trigonal Nb₂N (diniobium nitride) (space group #162), Y diffusion via vacancies, on Nb's site, paired with a vacancy of Nb by DFT-r2SCAN (remark: not checked against measurements) -> vacancy–solute binding energy, positive for attraction 0.12 eV
bare 2×2-reconstructed Si(111) containing adatoms and rest atoms, following fluorine adsorption to 2.6 × 10¹⁴ cm⁻², reaction 1/2 F2(g) → F(surface), 1.53 nm² cell by rev-vdW-DF2//r2SCAN+rVV10 (remark: r2SCAN+rVV10 missed its lab check on metals; a rebuilt layer, which a real surface needn't reach) -> mean reaction energy between zero coverage and this coverage -4.63 eV, incremental reaction energy, averaged from 1.3 per nm² up to this coverage -4.73 eV
melt-quenched amorphous InGaZnO₄ (quench rate 270 K/ps), O atom (bonded to 1 In and 3 Zn; 2.70 Å from the defect) at two interstitial H from a split H2 (charge 0; as one H on metal and a hydroxyl; the metals nearest to either H are Zn at 1.7 Å, In at 2.1 Å, Zn at 2.5 Å, Zn at 2.5 Å and In at 2.7 Å) by DFT-r2SCAN (remark: such values missed their lab check; a learned potential made the glass) -> C_Q(¹⁷O) 2.92 MHz, quadrupolar asymmetry parameter ηQ 0.60
GaAs (gallium arsenide), As-B pair (As_Ga–B_Ga), charge +2, Cs symmetry, local vibrational mode: the highest of 3 by DFT-r2SCAN -> ¹¹B→¹⁰B isotope shift of the harmonic frequency for the defect's B atom 23.5 cm^-1
a-HfO₂ on a-InGaZn₄O₇, Zn atom (bonded to 4 O at 1.91 to 2.07 Å; 2.3 Å from the defect's centre; 1.5 Å into the amorphous HfO2 from the interface) at an O vacancy (charge +2; 3.1 Å into the amorphous HfO2 from the interface) in a stack by r2SCAN ΔSCF on HSE06 geometries (remark: atoms' shifts narrowly missed their lab check; one small model of the interface; includes a wider rearrangement of the stack; includes this model's interface dipole) -> Zn 2p binding energy shift relative to the average inside the defect-free amorphous InGaZn₄O₇ 0.28 eV
bare (001) surface of C54-TiSi₂, surface Ti atom (bonded to 8 Si, and to Cl of the adsorbate; 0.1 Å above the adsorbate-free surface's top heavy atom) beside reacted SiH3Cl (split into SiH3 (on Si and Ti) and Cl (on Ti)), coverage 0.64 per nm² by r2SCAN on r2SCAN+rVV10 geometries (remark: the thin slab distorts; the surface is metastable, as it has a lower form; other products may be lower) -> Bader atomic charge q(Ti) in the electronic ground state 1.37 e, Ti Bader charge (core-hole state, incl. hole charge) 0.97 e
bare Ru(0001), gain peak (mostly the C-H stretch of CH bonded to two C and Ru; the higher in wavenumber of 2 such) in the infrared difference spectrum (after less before, reacting groups only, field normal to the surface, 20 cm-1 line width) of the step RuCp2 → Ru(C5H5)* + C5H5*, 1.0 nm² cell by r2SCAN+rVV10 (remark: such values missed their lab check in r2SCAN+rVV10; the product may have lower forms) -> harmonic wavenumber 3239 cm^-1
amorphous indium gallium zinc oxide with an atomic ratio of In:Ga:Zn = 1:2:1, Ga atom (bonded to 4 O; 2.88 Å from the defect) at interstitial H (charge -1; as a hydroxyl; nearest metals Ga at 2.2 Å, Zn at 2.4 Å, Zn at 2.5 Å, Ga at 2.5 Å and Zn at 2.6 Å) by LAK on r2SCAN geometries (remark: such values missed their lab check; a learned potential made the glass; metals trap two of the electrons, and in HSE06 such forms are almost never as stable as charge +1; includes a lasting rearrangement of the glass) -> ⁷¹Ga QCC (C_Q) 20.5 MHz
F on O's site in amorphous In-Ga-Zn oxide (In:Ga:Zn = 2:2:1), at an O site originally bonded to Zn at 1.98 Å, Zn at 1.99 Å, In at 2.13 Å, In at 2.33 Å, Fermi level at the conduction band minimum, against ½F2 and ½O2 by HISS (remark: a learned potential made the glass; not checked against measurements; one site in one model; includes a lasting rearrangement of the glass) -> formation energy in charge state +1 -0.24 eV
3C-silicon carbide (space group #216), Be atom occupying a Si lattice site, 3C polytype, charge -1, spin 1/2, about C3v symmetry, nucleus: Si with 4 C at 1.86 to 1.90 Å, 1.86 Å from the atom with the most spin, mean of 3 alike by DFT-HSE06 -> atomic spin population (Voronoi partitioning) 0.005 electrons, local s-channel spin population (PAW-sphere projection) -0.003 electrons, p-orbital spin population in the atom's PAW sphere -0.007 electrons, atomic d spin population ρd (PAW sphere) 0.010 electrons
hydroxylated hexagonal La₂O₃(0001) surface with 10.0 OH/nm², band of the Hf-O stretch of O bonded to Hf and three La (mixed with the La-O stretch of O bonded to Hf and three La; one mode per cell) at the reacting site before the step O-HfCl3* + H2O → O-HfCl2(OH)* + HCl (earlier: HfCl4 binds at O-H and loses Cl as HCl), 1.2 nm² cell by DFT-PBEsol (remark: such values missed their lab check in r2SCAN+rVV10; one of several forms of this termination) -> harmonic wavenumber 637 cm^-1
pristine β-Mo₂N(001), etch step *NH + HCl(g) → Cl (on 2 Mo) + *NH-H (HCl splitting its H-Cl bond; once the site has reacted with 1 HCl), 1.44 nm² cell by r2SCAN+rVV10 (remark: not checked against measurements; r2SCAN+rVV10's magnetism here may be an artefact; the surface is metastable, as it has a lower form) -> energy of reaction, separated reactants to product -1.54 eV
pristine molybdenum (110) substrate, C atom (bonded to H and 2 C, and to 2 Mo of the surface; one of 2 alike) of intact adsorbed CpH, coverage 0.89 per nm² by RPBE ΔSCF on r2SCAN+rVV10 geometries (remark: its lab check passed, but had no case like this) -> binding energy of the C 1s photoemission line (zero at the Fermi level, calibrated using one measured line) 284.37 eV
ferroelectric Pca21-phase ZrO₂ with uncompensated V_O (1.56% of O sites), clamped to the polar phase's (111) plane at +2% biaxial strain, in its own lowest orientation, Zr32O63 cell by r2SCAN+rVV10 (remark: not checked against measurements) -> energy relative to the polar o-phase (Pca2_1) film 0.0 meV per formula unit
Ge (germanium), Ga-F pair (Ga_Ge–Fᵢ), at the measured lattice, charge 0, C1 but nearly Cs symmetry, local vibrational mode: the highest of 2, mainly a stretch of Ge-F by DFT-HSE06 -> harmonic frequency calculated in the 64-atom host supercell with one k-point 554 cm^-1
short-circuited Ru(0001)/Hf₀.₅Zr₀.₅O₂(111)/Ru(0001) capacitor with a polar Pca2_1 film, 6 cation planes thick, ordered alloy, hcp Ru strained to fit the film, abrupt single-domain model, polarization counted from cubic fluorite, with W in place of the metal of the electrode's first plane at its top interface, polarized away from the top interface, at the interface that the polarization points away from by r2SCAN+rVV10 (remark: not checked against measurements) -> N_contacts/A for Hf(film)–W(electrode) 17.7 per nm², d_min(Hf_film–W_electrode) 3.03 Å, mean separation of film Hf and electrode W atoms in contact across the interface 3.43 Å
Ta at an Ti site in a-TiB₂, mean over sites by DFT-r2SCAN (remark: not checked against measurements; a learned potential made the glass) -> energy of substitution with Ta and Ti chemical potentials taken from the bulk elements 0.60 eV
amorphous SnO2, reaction Sn-O + HBr → Sn-Br + H-O of one molecule with one Sn-O bond, at one 2.05 Å bond picked as typical, with the attacked Sn bonded to 6 O, and the leaving O to 3 Sn at angles of 102° and 130° to the bond by transition-state theory on r2SCAN+rVV10 (remark: not checked against measurements; a learned potential made the glass; other bonds change too; no tunnelling or back reaction) -> log10(A/s⁻¹) at 25 °C (ZPE term included in A) 13.4, log10(A/s⁻¹) at 400 °C (ZPE term included in A) 13.3, log10(A/s⁻¹) at 900 °C (ZPE term included in A) 13.2
amorphous indium gallium zinc oxide with an atomic ratio of In:Ga:Zn = 2:3:1, O atom (bonded to 2 In and 1 Ga; 2.61 Å from the defect) at an O vacancy holding one H (charge -1; as H on metal; the missing O was bonded to 2 In and 2 Ga; nearest metals In at 1.6 Å, In at 2.1 Å, Ga at 2.2 Å, Ga at 2.3 Å and Zn at 3.4 Å) by LAK on r2SCAN geometries (remark: such values missed their lab check; a learned potential made the glass; metals trap two of the electrons, and in HSE06 such forms are almost never as stable as charge +1) -> C_Q(¹⁷O) 4.01 MHz
P_Si substitution at the coincidence-site-lattice interface between tetragonal MoSi₂(110) and a graphene bilayer, one solute atom per 0.71 nm², matched at 4:13 surface cells, rotated by 13.9°, graphene strained by 2.1% and 1.8% by RPBE+D4 (remark: not checked against measurements; an idealized interface, with no sites tried inside the graphene) -> E_seg,min (from a substitutional site in bulk MoSi₂, negative if bound) -0.31 eV
2H-MoSe₂ (P63/mmc) with a substitutional Hf_Mo density of 6.7×10²⁰ cm⁻³ (4.17% of the Mo sublattice), bulk layered crystal, periodic array of neutral dopants, at the undoped r2SCAN+rVV10 lattice, no spin-orbit coupling by r2SCAN on r2SCAN+rVV10 geometries (remark: the same calculation in HSE06 missed its lab check) -> optical effective mass along c of the undoped host in the rigid-band approximation at the same hole concentration 1.34 m₀, m*_opt ⊥ c (rigid-band model of the undoped host at the same hole density) 0.893 m₀
amorphous InZnO_x (In/Zn = 2/1), In atom (bonded to 5 O and 1 H; to 5 O without the defect; 2.04 Å from the defect) at an O vacancy holding one H (charge -1; as H on metal; the missing O was bonded to 4 In; nearest metals In at 1.7 Å, In at 2.4 Å, In at 2.5 Å, In at 2.5 Å and Zn at 2.8 Å) by DFT-r2SCAN (remark: not checked against measurements; a learned potential made the glass; it may ionize in a larger cell; metals trap two of the electrons, and in HSE06 such forms are almost never as stable as charge +1; includes a lasting rearrangement of the glass; without the cell's charged background, about 0.2 eV higher per unit of positive charge; with the core hole its sign may differ) -> initial-state In 1s core-level binding energy shift relative to the In average in the defect-free film 0.35 eV, change in the atom's initial-state In 1s binding energy on introducing the defect 0.38 eV
m-HfO₂(010) sandwiched by Pt(111) electrodes, added N atom (bonded to 3 Pt at 2.03 to 2.11 Å and 2 Hf at 2.36 to 2.74 Å; 1.2 Å outside the electrode's outer plane) at interstitial N (1.2 Å outside the electrode's outer plane) in a stack by DFT-r2SCAN (remark: one small model of the interface) -> net atomic charge of N from Bader analysis of the ground state -1.04 e
amorphous-phase In₂O₃, In atom (bonded to 6 O; 3.73 Å from the defect) at an O vacancy holding two H (charge 0; as two H on metals; the missing O was bonded to 3 In; nearest metals In at 2.2 Å, In at 2.3 Å, In at 2.4 Å, In at 3.2 Å and In at 3.2 Å) by DFT-r2SCAN (remark: such values missed their lab check, which had only other elements; a learned potential made the glass) -> ¹¹⁵In quadrupolar coupling constant C_Q -105 MHz, quadrupolar asymmetry parameter ηQ 0.22
wurtzite beryllium oxide (space group #186), Ta atom occupying a Be lattice site by DD-RSH-CAM (remark: spin-orbit coupling matters here, and is left out; less sure for a partly filled d or f shell; the host's gap may be too wide) -> (4−/3−) thermodynamic transition level below the conduction band edge 0.98 eV
one Ga atom on free-standing monolayer 1T-PtSe2 with one Pt vacancy, where it lands from above by r2SCAN+rVV10 -> net atomic charge of Ga from Bader analysis 0.67 e, μ_Ga (Hirshfeld) 0.01 Bohr magnetons, M_tot 1 Bohr magnetons, nearest-neighbour Ga–Se distance 2.54 Å
an adlayer of OH on Al-terminated Ni2Al3(10-11), 1.21 nm² cell by r2SCAN+rVV10//rev-vdW-DF2 (remark: not checked against measurements; the surface itself rearranges; at best metastable in rev-vdW-DF2) -> E_f per adsorbate at 14.1 nm⁻² (average, referenced to H₂O(g) and H₂(g)) -1.67 eV, E_f per adsorbate at 14.9 nm⁻² (average, referenced to H₂O(g) and H₂(g)) -1.63 eV, E_f per adsorbate at 16.5 nm⁻² (average, referenced to H₂O(g) and H₂(g)) -1.54 eV, E_f per adsorbate at 17.4 nm⁻² (average, referenced to H₂O(g) and H₂(g)) -1.46 eV
monoclinic hafnium oxide, N-Ta pair (N_O–Ta_Hf), charge -1, spin 1/2, on the O site with 4 Hf at a mean 2.20 Å, about C1 symmetry by DFT-HSE06 -> spin population summed over all Hf atoms 0.09 electrons, spin population summed over all N atoms 0.03 electrons, spin population summed over all O atoms 0.23 electrons, spin population summed over all Ta atoms 0.66 electrons
clean InP(111)A-(2×2) surface, neutral Si atom on In's site, 1.80 nm² cell by rev-vdW-DF2//r2SCAN+rVV10 (remark: r2SCAN+rVV10 missed its lab check; may include the trapping of the dopant's carrier) -> E_seg (atomic layer 5 → 1, negative = favorable) -0.05 eV, E_seg (atomic layer 5 → 3, negative if favorable) -0.10 eV
AlN (aluminum nitride), Be-Ca pair (Be_Al–Ca_Al), charge -1, spin 1/2, about C1 symmetry, nucleus: Al with 4 N at 1.86 to 1.90 Å, 1.9 Å from the atom with the most spin by DFT-HSE06 (remark: the isotropic part lacks core polarization) -> ²⁷Al isotropic hyperfine coupling constant -27.5 MHz, ²⁷Al dipolar hyperfine coupling b (A∥ = a_iso + 2b) 0.72 MHz
amorphous indium gallium zinc oxide with an atomic ratio of In:Ga:Zn = 3:2:1, O atom (bonded to 2 In and 1 Ga; 3.05 Å from the defect) at an O vacancy (charge +2; the missing O was bonded to 1 In and 2 Ga; nearest metals In at 2.3 Å, Ga at 2.3 Å, Ga at 2.4 Å, In at 2.9 Å and In at 3.4 Å) by LAK on r2SCAN geometries (remark: such values missed their lab check; a learned potential made the glass; includes a lasting rearrangement of the glass) -> C_Q(¹⁷O) 5.94 MHz
pristine iridium (111) substrate, I atom (bonded to Ti, and to 2 Ir of the surface; one of 2 alike) of intact adsorbed TiI4, coverage 0.98 per nm² by PBEsol ΔSCF on r2SCAN+rVV10 geometries (remark: its lab check passed, but had no case like this; partly dissociated, with a bond stretched by over 18%; at best metastable, as a reacted form is lower) -> binding energy of the I 3d5/2 photoemission line (zero at the Fermi level, calibrated using one measured line) 619.74 eV